Calculated properties

DFT-r2SCAN predicts that Ga₂Au₄CuY in R3̄m, no. 166 has a real permittivity ε′ at 633 nm of -15 and an ε″(633 nm) of 12.